1. AlZnNiLa in R3m: r2SCAN meta-GGA density of states within about 0.2 eV of the Fermi level 0.776 states/eV per atom, mean Fermi velocity 3.197 10⁵ m/s, Drude plasma energy (mean over directions) 3.915 eV, Drude plasma energy (in the basal plane) 4.300 eV, Drude plasma energy (along c) 3.002 eV, resistivity times mean free path, ρλ (mean over directions) 14.52 10⁻¹⁶ Ω m²
2. Sn2VNb3 in Amm2, on the lattice of HfNb3Sn2: r2SCAN meta-GGA density of states within about 0.2 eV of the Fermi level 0.496 states/eV per atom
3. GaMg3Ba2 in R-3m: DFT-LDA density of states within about 0.2 eV of the Fermi level 0.803 states/eV per atom
4. Ni7Fe in Fm-3m: BEEF-vdW density of states within about 0.2 eV of the Fermi level 1.268 states/eV per atom, spin polarisation near the Fermi level -76.79 %, largest spin moment on one atom 2.886 μB